TM predicts that Y3AgCd2 (P-3m1, no. 164) (remark: doubtful: it includes the strain energy of another functional's geometry) has an E_form of -0.31 eV/atom.

rVV10 predicts that Heusler MnCo2Ge has an electronic DOS in a window of about ±0.2 eV centered on the Fermi energy of 0.318 states/eV per atom, a ⟨vF⟩ of 5.058 10⁵ m/s, a degree of spin polarisation around EF of 99.16 % and a largest atomic spin magnetic moment of 2.948 Bohr magnetons. Experimentally, MnCo2Ge (Fm-3m) has an ordered moment of 3.6 μB (L21, for Mn).

PET-OMat-S (machine-learned potential) gives TaRh6Ga (P4/mmm, no. 123) a frequency of the lowest Γ-point optical mode (negative values denote imaginary frequencies) of 103.9 1/cm.

MACE-MPA-0 (machine-learned potential) gives GaAl4N2P3 (I-4m2, no. 119) an E_form of -0.72 eV/atom.

HSE gives Ca3Sc3Sn2TaO14 (P321, no. 150) (at 12 gigapascals) a calculated direct band gap of 4.889 eV and a reciprocal of the direction-averaged inverse hole effective mass of 1.569 m0.

HSE gives PdNiSn (P4/nmm) an electronic DOS in a window of about ±0.2 eV centered on the Fermi energy of 0.171 states/eV per atom.

MACE-MPA-0 (machine-learned potential) gives Ca4Ni4Cd (C2/m, no. 12) a frequency of the lowest Γ-point optical mode (negative values denote imaginary frequencies) of 71.03 1/cm.

r²SCAN predicts that HgPb2SnS4 (C2/m, no. 12) has a calculated band gap of 0.25 eV.

SevenNet-0+D3(BJ) (machine-learned potential) gives CdPbCl6 (R-3, no. 148) an arithmetic mean of the Voigt and Reuss shear moduli of 12.38 GPa, an aggregate Young's modulus Y (VRH) of 32.16 GPa, a C11 of 40.60 GPa, a C12 of 16.23 GPa, a C13 of 20.16 GPa and a C33 of 46.84 GPa.

PBEsol+DMFT gives Mo2Cr3Fe (R-3m, no. 166) (keeping the Nb2Cr3Fe lattice) a calculated band gap of 0.00 eV.

GGA-PBEsol predicts that CdHg2Zn2Te5 (R3m, no. 160) has an E_form of -0.27 eV/atom.

GGA-PBEsol predicts that Fe3PtPd2Ni2 (Amm2, no. 38) ((010) biaxial strain, ε = +1%) has an a-axis lattice constant of 2.658 Å, a cell length b of 14.59 Å, a unit-cell parameter c of 5.244 Å, a mass density of 11.32 g/cm³, a nearest-neighbor distance averaged over all atoms of 2.512 Å and a minimum first-shell distance around Fe of 2.455 Å.

MACE-MPA-0 (machine-learned potential) predicts that CoSnNi6 (P4/mmm, no. 123) has an average volume per atom of 11.9 Å3/atom.

MACE-MPA-0 (machine-learned potential) gives NbMoPt6 (P4/mmm) an average volume per atom of 15.9 Å3/atom.

GGA-PBEsol gives Ti3Ru4Ni2Al3 (P-3m1) (P-3m1 order with 33% unlike pairs) an electronic DOS in a window of about ±0.4 eV centered on the Fermi energy of 0.445 states/eV per atom, a degree of spin polarisation around EF of 2.10 %, a largest atomic spin magnetic moment of 0.146 Bohr magnetons and an energy difference ΔE with respect to the P-3m1 arrangement having 67% dissimilar-atom pairs of -2.725 meV/atom.

HSE predicts that Ag2SiS3 (P21/c, no. 14) ((001) biaxial strain, ε = +2%) has a calculated band gap of 2.54 eV.

rev-vdW-DF2 gives GeSb4S7 (P-3m1) a calculated band gap of 0.32 eV.

HSE06+D3(BJ) gives SnWS3Se (R3m, no. 160) an E_form of -0.47 eV/atom.

r²SCAN predicts that LaPtPd2Ga2 (Cmmm, no. 65) (-3.6% biaxial (010) strain at constant perpendicular cell length) has a nearest-neighbor distance averaged over all atoms of 2.610 Å, a minimum first-shell distance around Ga of 2.490 Å and a maximum distance from Ga to its first-shell neighbors of 2.529 Å.

GGA-PBEsol predicts that NbCo2 (P63/mmc) (-1.5% uniaxial strain along [0001]) has a mean transverse normal strain of 0.458 %.

MACE-MPA-0 (machine-learned potential) predicts that SrCo2NiF8 (P2/m, no. 10) (remark: not the ground state; doubtful) has an incompressibility of 80 GPa.

PET-OMAD-S (machine-learned potential) gives Ti3Ru2Cu (I4/mmm, no. 139) (56% unlike-species pairs, I4/mmm ordering) an energy relative to the ordered P4/mmm structure of 6.355 meV/atom.

AM05 predicts that Sr2TeSe2 (I4/mmm, no. 139) (at 4 gigapascals) has an average volume per atom of 27.5 Å3/atom.

GGA-PBEsol gives BaPt2Si (P63/mmc) an electronic DOS in a window of about ±0.2 eV centered on the Fermi energy of 0.497 states/eV per atom, an arithmetic mean of the Voigt and Reuss shear moduli of 27.29 GPa, an aggregate Young's modulus Y (VRH) of 74.22 GPa, a C11 of 151.9 GPa, a C12 of 87.83 GPa and a C13 of 55.42 GPa.